Computed values

Q: What does DFT-PBEsol give for niobium at the coincidence-lattice interface of molybdenum (110) with the titanium-terminated (111) face of TiN (1 solute per 0.98 nm², 14:13 surface unit cell match, twist angle 0.8°, TiN strain 0.2% and -2.7%) (remark: the same calculation in r2SCAN missed its lab check; an idealized interface, with no sites tried inside the TiN)?
A: The change in Griffith work of interfacial separation per solute atom (Rice-Wang, negative if embrittling), solute on the TiN fracture surface is 2.07 eV.

Q: What does DFT-PBEsol give for W at the coincidence interface of Ru(0001) with Ti(0001) (one solute atom per 1.01 nm², matched at 16:13 surface cells, rotated by 13.9°, Ti strained by 2.2% and 2.2%) (remark: the same calculation in r2SCAN missed its lab check; an idealized interface, with no sites tried inside the Ti; the conductor would break within itself first)?
A: The Rice-Wang change in work of separation per solute atom, solute on the Ru fracture surface (negative if embrittling) is -0.28 eV.

Task: estimate the DFT-PBEsol result for hcp Ru (11-23)[1-100] symmetric tilt grain boundary containing O (one impurity atom per 0.83 nm²) (remark: only its sign in r2SCAN was checked against measurements).
Answer: effect of solute on work of separation, per solute atom, Rice-Wang (positive = cohesion-enhancing, negative = embrittling), without solute rearrangement to other surface sites -2.61 eV

Task: estimate the RPBE result for S substituting for Si at the coincidence interface of tetragonal MoSi2(110) with Ti-terminated TiN(111) (one solute atom per 0.71 nm², matched at 4:9 surface cells, rotated by 0.1°, TiN strained by 0.9% and 0.6%) (remark: the same calculation in r2SCAN missed its lab check; an idealized interface, with no sites tried inside the TiN; the conductor would break within itself first).
Answer: change in Griffith work of interfacial separation per solute atom (Rice-Wang, negative if embrittling), solute on the TiN fracture surface -2.88 eV

Task: estimate the RPBE result for Cl solute in the Σ19 (331)/[1-10] symmetrical tilt grain boundary of fcc Cu (one impurity atom per 1.11 nm²) (remark: only its sign in r2SCAN was checked against measurements).
Answer: Δ(2γ_int) per solute atom in the Rice-Wang model, solute at its most stable site on either fracture surface (negative = embrittling) -2.89 eV

Q: What does RPBE give for B at the coincidence interface of Mo(110) with N-terminated WC-type TaN(0001) (one solute atom per 1.05 nm², matched at 15:14 surface cells, rotated by 0.4°, TaN strained by 1.4% and -0.7%) (remark: the same calculation in r2SCAN missed its lab check; an idealized interface, with no sites tried inside the TaN; the fracture surfaces are metastable)?
A: The Rice-Wang change in work of separation per solute atom, solute on the Mo fracture surface (negative if embrittling) is -0.61 eV.

Task: estimate the RPBE result for In at the bcc Mo Σ5 (310)[001] symmetric tilt GB (one impurity atom per 0.78 nm²) (remark: only its sign in r2SCAN was checked against measurements).
Answer: Δ(2γ_int) per solute atom in the Rice-Wang model, solute at its most stable site on either fracture surface (negative = embrittling) -2.11 eV

Task: estimate the DFT-r2SCAN result for Ru substituting for Al at the (101)[010] symmetric tilt grain boundary in θ-CuAl2 (one solute atom per 0.92 nm²) (remark: not checked against measurements; a lower structure of the clean boundary exists).
Answer: effect of solute on work of separation, per solute atom, Rice-Wang (positive = cohesion-enhancing, negative = embrittling), without solute rearrangement to other surface sites 0.68 eV, W_sep(segregated) − W_sep(clean), as-cleaved solute position 0.12 J m⁻² and E_seg^FS (substitutional in bulk CuAl2 → as-cleaved surface site, negative = bound) 0.15 eV

Task: estimate the DFT-PBEsol result for carbon at the coincidence-lattice interface of ruthenium (0001) with the titanium-terminated (111) face of TiN (1 solute per 1.01 nm², 16:13 surface unit cell match, twist angle 13.9°, TiN strain 0.3% and 0.3%) (remark: the same calculation in r2SCAN missed its lab check; an idealized interface, with no sites tried inside the TiN; the conductor would break within itself first).
Answer: change in Griffith work of interfacial separation per solute atom (Rice-Wang, negative if embrittling), solute on the TiN fracture surface 0.52 eV

Q: What does DFT-r2SCAN give for Mn at the Rh(111)/TaN(0001) coincidence interface with Ta-terminated WC-type TaN (1 solute per 1.00 nm², 16:13 surface unit cell match, twist angle 13.9°, TaN strain 1.5% and 1.5%) (remark: this method missed its lab check; an idealized interface, with no sites tried inside the TaN; the host has moments that may be an artifact; the conductor would break within itself first)?
A: The change in Griffith work of interfacial separation per solute atom (Rice-Wang, negative if embrittling), solute on the TaN fracture surface is 0.65 eV and the solute effect on work of separation, ΔW_sep per unit area, solute on the TaN cleavage surface is 0.10 J m⁻².

Task: estimate the DFT-r2SCAN result for interstitial O at the coincidence interface of B20 CoSi(001) with Ta-terminated WC-type TaN(0001) (1 solute per 1.54 nm², 8:21 surface unit cell match, twist angle 0°, TaN strain -0.5% and -1.5%) (remark: this method missed its lab check; an idealized interface, with no sites tried inside the TaN; may not be fully relaxed; the host has moments that may be an artifact; the interface was relaxed in a higher electronic state; the conductor would break within itself first).
Answer: change in Griffith work of interfacial separation per solute atom (Rice-Wang, negative if embrittling), solute on the TaN fracture surface -3.06 eV and solute effect on work of separation, ΔW_sep per unit area, solute on the TaN cleavage surface -0.32 J m⁻²

Q: What does r2SCAN+rVV10 give for Ru-doped Cu(111)/bilayer graphene coincidence interface (a single solute atom per 0.66 nm², 12:13 in-plane cell ratio, misoriented by 16.1°, graphene strained -1.5%/-1.5%) (remark: the same calculation in r2SCAN missed its lab check; an idealized interface, with no sites tried inside the graphene)?
A: The change in ideal cleavage energy per impurity atom with the impurity staying on graphene (Rice–Wang, negative if weakening) is 4.29 eV and the change in the work of separation per area (solute on the graphene fracture surface) is 1.04 J/m².

Q: What does DFT-PBEsol give for Al at the coincidence interface of Cu(111) with Si-terminated 3C-SiC(111) (one solute atom per 0.72 nm², matched at 13:9 surface cells, rotated by 13.9°, SiC strained by -1.4% and -1.4%) (remark: the same calculation in r2SCAN missed its lab check; an idealized interface, with no sites tried inside the SiC; the conductor would break within itself first; includes a transfer of charge that parted faces wouldn't have)?
A: The change in Griffith work of interfacial separation per solute atom (Rice-Wang, negative if embrittling), solute on the SiC fracture surface is -0.76 eV.

Task: estimate the RPBE result for N at the Σ9 symmetric tilt grain boundary with [1-10] tilt axis and (114) habit plane in fcc Ir (one impurity atom per 1.25 nm²) (remark: only its sign in r2SCAN was checked against measurements; the parted cell's thin grains changed as it relaxed).
Answer: Δ(2γ_int) per solute atom in the Rice-Wang model, solute at its most stable site on either fracture surface (negative = embrittling) -1.93 eV

Q: What does DFT-PBEsol give for palladium at the coincidence-lattice interface of copper (111) with the titanium-terminated (111) face of TiN (1 solute per 0.66 nm², 4:3 surface unit cell match, twist angle 30°, TiN strain -2.4% and -2.4%) (remark: the same calculation in r2SCAN missed its lab check; an idealized interface, with no sites tried inside the TiN; the conductor would break within itself first)?
A: The change in Griffith work of interfacial separation per solute atom (Rice-Wang, negative if embrittling), solute on the TiN fracture surface is 0.05 eV.

Task: estimate the r2SCAN+rVV10 result for S substituting for Ti at the coincidence interface of C54 TiSi2(001) with two sheets of graphene (one solute atom per 0.59 nm², matched at 1:4 surface cells, rotated by 0.1°, graphene strained by -2.8% and -3.4%, with a the shortest axis and c the longest) (remark: the same calculation in r2SCAN missed its lab check; an idealized interface, with no sites tried inside the graphene).
Answer: change in Griffith work of interfacial separation per solute atom (Rice-Wang, negative if embrittling), solute on the TiSi2 fracture surface -1.50 eV and solute effect on work of separation, ΔW_sep per unit area, solute on the TiSi2 cleavage surface -0.41 J m⁻²

Task: estimate the DFT-r2SCAN result for Al-site Cu at the commensurate Al3Sc(111)/TaN(0001) heterointerface, with TaN in the WC structure type and Ta-terminated (1 solute per 0.87 nm², 1:4 surface unit cell match, twist angle 0°, TaN strain -1.6% and -1.6%) (remark: this method missed its lab check; an idealized interface, with no sites tried inside the TaN; the host has moments that may be an artifact; the conductor would break within itself first).
Answer: change in Griffith work of interfacial separation per solute atom (Rice-Wang, negative if embrittling), solute on the Al3Sc fracture surface 0.18 eV and solute effect on work of separation, ΔW_sep per unit area, solute on the Al3Sc cleavage surface 0.03 J m⁻²

Q: What does DFT-PBEsol give for W impurity in the Σ5 (001) twist GB of fcc Rh (one impurity atom per 0.72 nm²) (remark: only its sign in r2SCAN was checked against measurements)?
A: The Δ(2γ_int) per solute atom in the Rice-Wang model, solute at its most stable site on either fracture surface (negative = embrittling) is -0.21 eV.

Task: estimate the DFT-PBEsol result for Ta substituting for Al at the Σ3 (112)[1-10] symmetric tilt grain boundary in CsCl-type NiAl (one solute atom per 0.80 nm²) (remark: not checked against measurements).
Answer: Δ(2γ_int) per solute atom in the Rice-Wang model, solute at its most stable site on either fracture surface (negative = embrittling) -0.26 eV

Q: What does DFT-r2SCAN give for B substituting for Si at the (103)[010] symmetric tilt grain boundary in C11b MoSi2 (one solute atom per 0.99 nm²) (remark: not checked against measurements)?
A: The Δ(2γ_int) per solute atom in the Rice-Wang model, solute at its most stable site on either fracture surface (negative = embrittling) is -0.18 eV, the change in work of separation per unit area (solute at its most stable site on either fracture surface) is -0.03 J m⁻² and the surface segregation energy from a substitutional site in bulk MoSi2, solute at its most stable site on either fracture surface (negative if bound) is -0.61 eV.

Task: estimate the RPBE result for interstitial hydrogen at the Σ3 (112)[1-10] symmetric tilt GB in RhAl (CsCl structure type) (one impurity atom per 0.87 nm²) (remark: not checked against measurements).
Answer: Δ(2γ_int) per solute atom in the Rice-Wang model, solute at its most stable site on either fracture surface (negative = embrittling) -0.67 eV

Task: estimate the DFT-r2SCAN result for Ti substituting for Ru at the Σ5 (310)[001] symmetric tilt grain boundary in CsCl-type RuAl (one solute atom per 0.84 nm²) (remark: not checked against measurements).
Answer: Δ(2γ_int) per solute atom in the Rice-Wang model, solute at its most stable site on either fracture surface (negative = embrittling) -0.61 eV, change in work of separation per unit area (solute at its most stable site on either fracture surface) -0.12 J m⁻² and surface segregation energy from a substitutional site in bulk RuAl, solute at its most stable site on either fracture surface (negative if bound) -2.11 eV

Q: What does DFT-PBEsol give for the F interstitial at the coincidence-lattice interface between Al3Sc(111) and Ti-terminated TiN(111) (1 solute per 0.87 nm², 1:4 surface unit cell match, twist angle 0°, TiN strain -3.4% and -3.4%) (remark: the same calculation in r2SCAN missed its lab check; an idealized interface, with no sites tried inside the TiN; the conductor would break within itself first)?
A: The change in Griffith work of interfacial separation per solute atom (Rice-Wang, negative if embrittling), solute on the Al3Sc fracture surface is -1.92 eV.

Q: What does DFT-PBEsol give for Si-site Cl at the (011) twin boundary in the C54 phase of TiSi2 (solute coverage of one atom per 1.13 nm², a < b < c setting) (remark: not checked against measurements; the fracture surfaces are metastable)?
A: The Δ(2γ_int) per solute atom in the Rice-Wang model, solute at its most stable site on either fracture surface (negative = embrittling) is -3.83 eV.